Relaxed structures from a DFT study of the Te vacancy at the Te core of the 30° Shockley partial in CdTe (F-43m)

They can include metastable forms and reference structures, such as a clean host or a free molecule. Learned potentials proposed many of the starting structures, and made any amorphous part.

The defect in the dipole's cell (Cd288Te287, charge +2), relaxed in r2SCAN:
575
Lattice="24.8616 -22.7179 1.0841 23.4425 22.7179 -1.3517 0 0 18.5481" pbc="T T T"
Cd 17.087 11.75 -0.567
Cd 33.173 11.849 -0.646
Te 17.127 14.609 -0.556
Te 27.877 7.076 -0.46
Cd 22.486 7.992 -0.459
Cd 30.535 8.046 -0.525
Te 22.474 10.832 -0.493
Te 30.514 10.874 -0.541
Cd 25.151 11.787 -0.486
Te 25.169 14.626 -0.455
Cd 19.819 15.545 -0.471
Cd 27.841 15.594 -0.489
Cd 27.946 4.246 -0.371
Te 19.886 18.395 -0.383
Te 27.888 18.429 -0.401
Cd 22.579 19.362 -0.356
Cd 25.511 0.463 -0.159
Te 30.876 -0.507 -0.132
Cd 17.411 0.374 -0.084
Cd 33.489 0.513 -0.134
Cd 23.046 -3.322 0.07
Cd 31.111 -3.345 0.1
Te 20.382 -4.263 0.159
Te 36.629 -4.209 0.194
Cd 36.607 -7.093 0.307
Te 17.807 -8.092 0.451
Cd 15.019 -3.243 0.456
Cd 12.412 -7.11 0.648
Cd 39.339 -3.389 0.608
Te 9.737 -8.049 0.762
Te 12.395 -4.299 0.759
Cd 7.116 -3.307 0.883
Te 39.604 -0.511 0.923
Te 47.604 -0.512 0.877
Cd 44.954 0.453 0.931
Te 7.189 -0.472 1.047
Cd 4.555 0.506 1.109
Te 4.862 3.333 1.32
Cd 7.57 4.273 1.319
Cd 39.954 4.374 1.336
Te 7.647 7.117 1.418
Te 39.928 7.178 1.425
Te 13.111 3.186 1.538
Cd 10.358 7.999 1.494
Cd 37.245 0.757 1.571
Te 37.252 3.512 1.644
Cd 34.532 8.119 1.64
Cd 13.07 11.793 1.61
Cd 15.766 4.191 1.74
Te 15.76 7.042 1.699
Te 34.53 10.932 1.663
Te 31.894 7.109 1.791
Cd 18.446 7.979 1.801
Te 18.446 10.83 1.76
Te 26.504 10.857 1.831
Cd 21.13 11.771 1.824
Cd 29.172 11.821 1.783
Te 21.161 14.617 1.849
Te 29.182 14.653 1.821
Cd 13.548 0.324 1.892
Te 21.266 3.294 1.913
Cd 31.928 4.287 1.868
Te 23.856 7.072 1.865
Cd 26.527 8.022 1.859
Cd 23.843 15.573 1.87
Cd 26.585 19.394 1.931
Te 29.299 3.289 1.957
Cd 23.936 4.238 1.954
Te 23.905 18.415 1.957
Te 18.876 -0.495 2.196
Te 26.852 -0.493 2.179
Te 34.877 -0.502 2.192
Cd 21.522 0.472 2.157
Cd 29.506 0.465 2.164
Cd 24.395 -18.457 2.449
Te 24.387 -4.26 2.399
Te 32.504 -4.258 2.43
Cd 27.059 -3.325 2.371
Te 21.715 -19.436 2.527
Te 24.473 -15.621 2.539
Cd 27.155 -14.662 2.498
Te 27.182 -11.822 2.525
Cd 29.864 -10.883 2.525
Te 29.862 -8.036 2.486
Cd 24.467 -7.097 2.5
Cd 32.545 -7.116 2.528
Cd 35.196 -3.37 2.477
Cd 19.022 -3.315 2.474
Te 35.246 -11.858 2.586
Cd 21.828 -10.864 2.593
Te 37.953 -8.054 2.639
Te 21.792 -8.031 2.581
Cd 19.177 -14.628 2.655
Te 19.152 -11.807 2.73
Cd 16.426 -7.115 2.738
Te 16.385 -4.296 2.698
Cd 40.652 -7.161 2.844
Cd 13.77 -10.869 2.873
Te 13.757 -8.051 2.947
Te 40.707 -4.295 2.925
Cd 43.422 -3.376 3.023
Cd 8.406 -7.091 3.086
Cd 11.095 -3.274 3.09
Te 8.434 -4.265 3.184
Te 43.605 -0.527 3.241
Cd 40.995 0.508 3.248
Te 11.174 -0.456 3.299
Cd 8.552 0.558 3.31
Te 3.284 -0.483 3.442
Cd 0.628 0.469 3.477
Te 41.185 3.313 3.637
Te 8.93 3.362 3.643
Cd 11.683 4.224 3.755
Te 11.694 7.077 3.835
Cd 38.591 8.116 3.757
Te 35.903 7.215 3.948
Te 14.41 10.847 3.949
Cd 35.855 4.418 3.976
Cd 14.39 7.985 4.003
Cd 33.178 11.86 3.99
Te 17.213 3.294 4.086
Te 19.821 7.075 4.132
Cd 30.538 8.053 4.112
Te 22.485 10.848 4.146
Te 30.519 10.881 4.096
Cd 17.1 11.768 4.076
Te 17.133 14.625 4.083
Cd 27.86 15.609 4.148
Te 33.284 3.321 4.193
Cd 19.887 4.238 4.213
Te 27.881 7.081 4.18
Cd 22.503 8.009 4.182
Cd 25.162 11.801 4.152
Te 25.186 14.64 4.183
Cd 19.826 15.554 4.169
Te 27.916 18.446 4.239
Te 25.295 3.289 4.284
Cd 27.952 4.249 4.271
Te 19.892 18.403 4.257
Cd 22.586 19.364 4.284
Te 14.923 -0.501 4.414
Te 22.832 -0.483 4.509
Te 30.879 -0.507 4.487
Cd 17.537 0.493 4.499
Cd 25.495 0.461 4.488
Cd 33.491 0.516 4.495
Cd 28.394 -18.442 4.726
Te 28.432 -4.268 4.693
Cd 23.026 -3.312 4.707
Cd 31.109 -3.345 4.733
Te 25.709 -19.415 4.762
Te 28.487 -15.602 4.813
Cd 31.175 -14.658 4.823
Te 31.216 -11.811 4.845
Cd 25.843 -10.884 4.845
Te 25.824 -8.045 4.81
Cd 28.5 -7.111 4.799
Te 20.359 -4.255 4.804
Te 36.631 -4.207 4.831
Cd 20.431 -18.451 4.855
Cd 23.157 -14.663 4.863
Te 23.165 -11.829 4.898
Cd 33.907 -10.886 4.894
Te 33.921 -8.026 4.855
Cd 20.434 -7.087 4.895
Cd 36.609 -7.091 4.943
Te 20.477 -15.623 4.956
Cd 17.798 -10.834 5.042
Cd 15.026 -3.261 4.985
Te 17.757 -8.005 5.077
Te 15.125 -11.785 5.181
Cd 39.341 -3.387 5.245
Cd 12.413 -7.104 5.273
Te 9.738 -8.036 5.396
Te 12.407 -4.283 5.376
Cd 7.143 -3.28 5.513
Te 47.603 -0.51 5.522
Te 39.6 -0.509 5.557
Cd 44.954 0.457 5.571
Te 7.313 -0.444 5.675
Cd 12.562 0.457 5.668
Cd 4.649 0.494 5.753
Te 4.87 3.33 5.955
Cd 7.566 4.279 5.957
Cd 39.953 4.373 5.972
Te 13.005 3.267 6.101
Te 7.648 7.123 6.062
Te 39.927 7.177 6.062
Cd 10.343 8.044 6.137
Cd 37.238 0.756 6.204
Te 37.251 3.512 6.28
Cd 15.732 4.143 6.339
Te 15.736 7.012 6.334
Cd 34.536 8.13 6.275
Te 34.536 10.945 6.3
Cd 13.072 11.81 6.257
Te 31.899 7.116 6.427
Cd 18.422 7.961 6.44
Te 18.442 10.817 6.4
Cd 29.176 11.827 6.419
Te 21.261 3.291 6.55
Cd 31.934 4.294 6.505
Te 23.858 7.068 6.506
Cd 26.527 8.024 6.497
Te 26.508 10.86 6.469
Cd 21.125 11.766 6.462
Te 21.164 14.614 6.486
Te 29.193 14.66 6.46
Cd 23.846 15.573 6.505
Te 29.307 3.293 6.596
Cd 23.936 4.231 6.595
Te 23.915 18.416 6.594
Cd 26.596 19.395 6.568
Te 26.889 -0.499 6.792
Te 34.871 -0.502 6.827
Cd 21.463 0.469 6.816
Cd 29.536 0.469 6.792
Te 18.793 -0.482 6.871
Te 24.395 -4.271 7.015
Cd 27.065 -3.332 7.002
Cd 24.4 -18.455 7.088
Cd 27.158 -14.662 7.137
Te 29.861 -8.036 7.123
Cd 24.473 -7.106 7.123
Te 32.503 -4.259 7.064
Cd 35.195 -3.37 7.113
Cd 18.992 -3.312 7.11
Te 21.718 -19.433 7.165
Te 24.476 -15.62 7.174
Te 27.185 -11.821 7.162
Te 35.241 -11.821 7.229
Cd 21.835 -10.877 7.22
Cd 29.868 -10.884 7.163
Te 21.8 -8.047 7.193
Cd 32.545 -7.119 7.166
Cd 19.176 -14.632 7.276
Te 19.155 -11.811 7.328
Te 37.954 -8.04 7.281
Cd 16.395 -7.009 7.385
Te 16.309 -4.172 7.37
Cd 13.777 -10.853 7.51
Cd 40.654 -7.153 7.483
Te 13.756 -8.03 7.584
Te 40.708 -4.289 7.564
Cd 8.416 -7.08 7.725
Cd 43.423 -3.373 7.66
Cd 11.134 -3.32 7.729
Te 8.454 -4.249 7.823
Te 43.6 -0.525 7.877
Cd 40.989 0.509 7.883
Te 11.322 -0.487 8.003
Cd 8.667 0.51 7.995
Te 3.313 -0.482 8.062
Cd 0.652 0.47 8.107
Te 8.912 3.338 8.281
Te 41.185 3.313 8.273
Cd 11.618 4.267 8.365
Cd 38.587 8.113 8.393
Te 11.683 7.109 8.469
Cd 35.856 4.414 8.612
Te 35.9 7.212 8.583
Cd 14.394 7.978 8.643
Te 14.411 10.841 8.588
Cd 33.178 11.864 8.626
Te 17.166 3.243 8.691
Cd 30.541 8.056 8.749
Te 30.52 10.884 8.734
Cd 17.099 11.768 8.711
Te 17.133 14.624 8.72
Te 33.284 3.319 8.83
Cd 19.857 4.189 8.847
Te 19.801 7.035 8.767
Te 27.883 7.085 8.818
Cd 22.48 7.99 8.814
Te 22.477 10.833 8.781
Cd 25.154 11.792 8.788
Te 25.181 14.632 8.82
Cd 19.827 15.552 8.805
Cd 27.855 15.603 8.783
Te 25.3 3.291 8.925
Cd 27.956 4.255 8.908
Te 19.891 18.401 8.892
Te 27.919 18.44 8.877
Cd 22.585 19.365 8.916
Te 22.916 -0.503 9.079
Te 30.877 -0.508 9.131
Cd 17.326 0.426 9.12
Cd 25.563 0.467 9.098
Cd 33.489 0.514 9.135
Te 28.434 -4.268 9.328
Cd 23.034 -3.334 9.324
Te 25.717 -19.413 9.4
Cd 28.405 -18.447 9.367
Te 25.82 -8.044 9.445
Cd 28.498 -7.112 9.436
Te 20.373 -4.289 9.406
Cd 31.112 -3.347 9.37
Cd 20.43 -18.447 9.49
Te 28.489 -15.606 9.453
Cd 23.156 -14.666 9.498
Cd 31.176 -14.66 9.47
Te 23.164 -11.831 9.533
Te 31.215 -11.812 9.488
Cd 25.843 -10.883 9.481
Cd 33.904 -10.882 9.549
Te 33.919 -8.022 9.498
Cd 20.454 -7.118 9.513
Te 36.628 -4.205 9.47
Te 20.474 -15.618 9.585
Cd 17.805 -10.881 9.646
Te 17.779 -8.055 9.641
Cd 36.607 -7.088 9.586
Cd 15.039 -3.208 9.74
Te 15.12 -11.788 9.818
Cd 12.427 -7.116 9.926
Cd 39.339 -3.386 9.883
Te 9.745 -8.03 10.037
Te 12.435 -4.29 10.034
Te 47.603 -0.509 10.143
Cd 7.149 -3.294 10.161
Te 39.599 -0.509 10.195
Cd 44.953 0.459 10.202
Te 7.323 -0.457 10.309
Cd 12.73 0.521 10.264
Cd 4.656 0.491 10.383
Te 15.236 -0.587 10.636
Te 4.874 3.325 10.601
Cd 7.575 4.262 10.615
Cd 39.953 4.37 10.607
Te 12.97 3.327 10.703
Te 7.65 7.107 10.705
Te 39.927 7.174 10.696
Cd 37.238 0.755 10.843
Cd 10.344 8.026 10.798
Te 37.251 3.511 10.917
Cd 15.706 4.122 10.934
Cd 34.534 8.12 10.912
Te 34.531 10.935 10.934
Cd 13.072 11.797 10.899
Te 15.739 6.99 10.974
Te 18.438 10.808 11.035
Cd 31.934 4.289 11.141
Te 23.849 7.069 11.14
Te 31.896 7.111 11.064
Cd 18.42 7.955 11.07
Cd 26.522 8.022 11.133
Te 26.501 10.857 11.107
Cd 21.121 11.757 11.098
Cd 29.17 11.823 11.056
Te 21.158 14.606 11.123
Te 29.185 14.657 11.097
Cd 23.84 15.567 11.141
Te 21.257 3.266 11.185
Te 29.306 3.29 11.232
Cd 23.924 4.236 11.228
Te 23.905 18.41 11.228
Cd 26.584 19.39 11.2
Te 19.063 -0.574 11.338
Te 26.876 -0.495 11.448
Cd 21.675 0.451 11.421
Cd 29.527 0.465 11.436
Te 34.87 -0.503 11.466
Te 24.4 -4.27 11.646
Cd 27.07 -3.328 11.634
Cd 24.401 -18.455 11.724
Te 32.501 -4.261 11.704
Te 21.718 -19.431 11.799
Te 24.473 -15.619 11.812
Cd 27.156 -14.662 11.773
Te 27.181 -11.821 11.8
Cd 29.864 -10.884 11.804
Te 21.798 -8.054 11.83
Te 29.858 -8.037 11.761
Cd 24.471 -7.106 11.762
Cd 32.543 -7.121 11.811
Cd 19.111 -3.371 11.785
Cd 35.193 -3.371 11.753
Cd 19.176 -14.634 11.911
Te 35.241 -11.836 11.877
Cd 21.832 -10.885 11.855
Te 37.952 -8.05 11.92
Te 19.15 -11.813 11.96
Cd 16.479 -7.222 12.009
Te 16.463 -4.396 11.961
Cd 40.651 -7.158 12.121
Cd 13.77 -10.869 12.154
Te 13.767 -8.046 12.237
Te 40.706 -4.293 12.2
Cd 43.421 -3.374 12.295
Cd 11.125 -3.301 12.35
Cd 8.409 -7.086 12.361
Te 8.456 -4.256 12.473
Te 43.601 -0.526 12.509
Cd 40.99 0.507 12.52
Te 11.323 -0.467 12.594
Cd 8.646 0.478 12.65
Te 3.292 -0.486 12.676
Cd 0.636 0.471 12.733
Te 8.919 3.312 12.939
Te 41.184 3.311 12.91
Cd 38.586 8.099 13.03
Cd 11.636 4.217 13.055
Te 11.685 7.063 13.126
Cd 35.854 4.409 13.25
Te 35.898 7.206 13.221
Te 14.408 10.814 13.227
Te 17.134 3.192 13.335
Cd 14.39 7.947 13.284
Cd 17.093 11.753 13.349
Cd 33.175 11.846 13.264
Te 19.787 7.028 13.403
Cd 30.536 8.049 13.385
Te 22.467 10.821 13.42
Te 30.514 10.877 13.37
Cd 25.144 11.782 13.426
Te 17.128 14.611 13.356
Cd 19.82 15.545 13.441
Cd 27.842 15.592 13.422
Te 33.282 3.317 13.468
Cd 19.837 4.192 13.471
Cd 27.953 4.251 13.542
Te 27.878 7.08 13.452
Cd 22.473 7.977 13.454
Te 25.169 14.622 13.457
Te 19.885 18.395 13.528
Te 27.893 18.428 13.511
Cd 18.046 0.563 13.629
Te 25.297 3.288 13.554
Cd 22.578 19.361 13.551
Te 22.908 -0.498 13.797
Te 30.876 -0.508 13.771
Cd 25.559 0.468 13.772
Cd 33.489 0.512 13.774
Te 25.713 -19.413 14.037
Cd 28.401 -18.445 14.007
Te 28.43 -4.266 13.967
Cd 23.096 -3.325 13.978
Cd 31.108 -3.346 14.007
Cd 20.429 -18.449 14.125
Te 28.486 -15.604 14.09
Cd 23.151 -14.664 14.136
Cd 31.178 -14.666 14.11
Te 31.213 -11.817 14.126
Cd 25.836 -10.883 14.117
Te 25.816 -8.043 14.084
Te 33.918 -8.036 14.139
Cd 28.494 -7.11 14.072
Te 20.446 -4.321 14.076
Te 36.628 -4.209 14.107
Te 20.47 -15.62 14.222
Te 23.157 -11.829 14.175
Cd 33.906 -10.899 14.198
Cd 20.468 -7.156 14.17
Cd 36.604 -7.093 14.222
Cd 17.817 -10.924 14.307
Te 17.803 -8.102 14.342
Cd 15.126 -4.073 14.352
Te 15.122 -11.803 14.455
Cd 39.338 -3.389 14.52
Cd 12.391 -7.126 14.566
Te 9.724 -8.048 14.675
Te 12.383 -4.279 14.686
Cd 7.118 -3.303 14.8
Te 39.602 -0.512 14.834
Te 47.596 -0.512 14.774
Cd 44.949 0.459 14.838
Te 7.249 -0.47 14.928
Cd 4.601 0.501 15.006
Cd 12.025 0.539 15.112
Te 4.871 3.328 15.238
Cd 39.952 4.366 15.246
Te 13.033 3.18 15.346
Cd 7.581 4.257 15.269
Te 7.653 7.102 15.343
Te 39.927 7.169 15.336
Cd 37.239 0.751 15.482
Cd 10.364 7.978 15.473
Cd 34.534 8.118 15.549
Cd 13.066 11.79 15.531
Te 37.25 3.506 15.555
Te 15.728 6.931 15.607
Te 34.531 10.932 15.574
Cd 15.796 4.052 15.699
Te 31.894 7.111 15.701
Cd 18.401 7.932 15.717
Te 18.429 10.789 15.671
Te 26.494 10.845 15.742
Cd 21.11 11.748 15.736
Cd 29.163 11.809 15.694
Te 29.17 14.641 15.734
Te 21.238 3.266 15.808
Cd 31.932 4.29 15.779
Te 23.844 7.053 15.775
Cd 26.515 8.01 15.769
Te 21.15 14.598 15.759
Cd 23.831 15.563 15.778
Cd 26.573 19.387 15.838
Te 29.304 3.29 15.868
Cd 23.915 4.216 15.856
Te 23.895 18.406 15.865
Te 18.814 -0.527 16.092
Te 26.888 -0.499 16.101
Te 34.869 -0.504 16.105
Cd 21.487 0.439 16.07
Cd 29.535 0.468 16.08
Te 24.411 -4.271 16.314
Te 32.499 -4.259 16.341
Cd 19.077 -3.36 16.343
Cd 27.08 -3.332 16.285
Te 21.713 -19.43 16.438
Cd 24.395 -18.453 16.36
Te 24.468 -15.617 16.45
Cd 27.15 -14.659 16.408
Te 27.175 -11.818 16.437
Cd 29.859 -10.881 16.437
Te 29.854 -8.033 16.398
Cd 24.479 -7.107 16.408
Cd 32.539 -7.118 16.443
Cd 35.192 -3.371 16.389
Te 35.246 -11.874 16.519
Cd 21.835 -10.886 16.506
Te 21.808 -8.054 16.497
Cd 19.18 -14.651 16.558
Te 19.16 -11.832 16.623
Te 37.95 -8.058 16.553
Cd 16.469 -7.206 16.688
Te 16.464 -4.378 16.737
Cd 13.77 -10.869 16.784
Cd 40.649 -7.163 16.756
Te 40.706 -4.297 16.837
Te 13.763 -8.048 16.86
Cd 43.42 -3.377 16.932
Cd 8.393 -7.108 17.011
Cd 11.062 -3.236 17.048
Te 8.422 -4.285 17.098
Te 43.605 -0.528 17.148
Cd 40.994 0.506 17.159
Te 3.272 -0.487 17.315
Cd 8.554 0.437 17.284
Cd 0.619 0.468 17.37
Te 11.165 -0.486 17.487
Te 41.183 3.311 17.55
Te 8.92 3.282 17.573
Cd 11.689 4.046 17.723
Cd 38.585 8.105 17.666
Te 11.705 6.946 17.77
Cd 35.854 4.41 17.886
Te 35.898 7.207 17.859
Cd 14.376 7.936 17.907
Te 14.403 10.804 17.853
Te 17.207 3.214 18.039
Te 19.807 7.043 18.038
Te 33.282 3.318 18.105
Cd 19.873 4.202 18.122
Te 14.846 -0.604 18.17
Te 25.288 3.288 18.189
Te 22.852 -0.493 18.395
Cd 28.39 -18.443 18.638
Te 28.434 -4.267 18.617
Te 25.705 -19.416 18.671
Te 28.481 -15.603 18.721
Cd 31.169 -14.659 18.735
Te 25.818 -8.041 18.733
Cd 28.496 -7.11 18.714
Cd 20.428 -18.448 18.768
Cd 23.152 -14.664 18.778
Te 23.16 -11.829 18.823
Te 31.211 -11.811 18.755
Cd 25.838 -10.881 18.76
Cd 33.904 -10.89 18.817
Te 33.919 -8.03 18.768
Cd 20.456 -7.094 18.806
Te 20.472 -15.62 18.874
Cd 17.816 -10.914 18.954
Te 15.122 -11.797 19.09
